Computed values

A neutral O vacancy in M-type GdTaO4 (C2/c) was studied in r²SCAN, where its net moment change per monovacancy (ΔM<sub>vac</sub>) equals 0.00 μ_B.
Within r²SCAN, tetragonal AuTa<sub>2</sub>W (P4<sub>2</sub>/mmc, No. 131) is found to have a bulk modulus of 238 GPa.
Within r²SCAN, orthorhombic Al<sub>6</sub>Pd<sub>2</sub>Pt (Immm, No. 71) is found to have a density ρ of 6.13 g cm⁻³, a formation energy ΔE<sub>cp</sub> relative to the most competing phases of 29 meV atom⁻¹, a cohesive energy E<sub>c</sub> of 4.68 eV per atom and a density of states at the Fermi energy of 0.36 per eV per atom.
Within r²SCAN+U, orthorhombic CuN<sub>2</sub>O<sub>6</sub> (Pmn2<sub>1</sub>, No. 31) is found to have a modulus of elasticity in shear of 12 GPa and a Young's modulus (Y) of 28 GPa.
Within r²SCAN+U, the (10-10) surface of CuBe3AlO5 (P63mc) is found to have an E<sub>surf</sub> of 1.37 J/m^2.
Within the study of adsorption in HSE06+D4 (starting from r²SCAN's structures), the (0001) rhombohedral F<sub>2</sub>Hf<sub>2</sub>N<sub>3</sub>Sc<sub>2</sub> surface (R-3m, No. 166) is found to have an E<sub>ads</sub>(H) from HSE06+D4 of 0.53 eV.
Within r²SCAN+rVV10, trigonal Al<sub>5</sub>GaSb<sub>6</sub> (P31m, No. 157) is found to have a modulus of elasticity in shear of 32 GPa and a Young's modulus (Y) of 81 GPa.
orthorhombic CsCuSe<sub>3</sub>Th (Cmcm, No. 63) was studied in r²SCAN, where its E<sub>form</sub> equals -1.57 eV per atom.
The (10-10) surface of YRh3 (P63/mmc) was studied in r²SCAN, where its E<sub>surf</sub> equals 1.95 J/m^2.
Within r²SCAN, the (010) surface of Ti3Ge (Cmcm) is found to have an E<sub>vac</sub> − E<sub>F</sub> of 3.86 eV.
Within r²SCAN+rVV10, Sn2GeS6 (P-31m) is found to have a modulus of elasticity in shear of 23 GPa and a Young's modulus (Y) of 57 GPa.
Within r²SCAN+rVV10, triclinic BiO<sub>3</sub>Tl<sub>3</sub> (P-1, No. 2) is found to have a density ρ of 9.59 g cm⁻³, a formation energy ΔE<sub>cp</sub> relative to the most competing phases of 66 meV atom⁻¹ and a cohesive energy E<sub>c</sub> of 3.45 eV per atom.
Within RPBE, orthorhombic C<sub>3</sub>HfTa<sub>2</sub> (Immm, No. 71) is found to have a hydrogen adsorption energy calculated with the RPBE functional of 0.32 eV.
orthorhombic B<sub>3</sub>Co<sub>2</sub>Fe (Pnma, No. 62) was studied in r²SCAN, where its modulus of elasticity in shear equals 147 GPa and its Young's modulus (Y) equals 378 GPa.
The (0001) face of sapphire (Al<sub>2</sub>O<sub>3</sub>) was studied in r²SCAN, where its E<sub>surf</sub> equals 1.88 J/m^2. Experiment gives Al2O3 (R-3c) a mean surface energy of 1 J/m² (from equilibrium with liquid nickel, sessile drop).
tetragonal Bi<sub>2</sub>MgO<sub>4</sub> (P4/ncc, No. 130) (no spin) was studied in HSE, where its atomic volume equals 15.8 Å³/atom.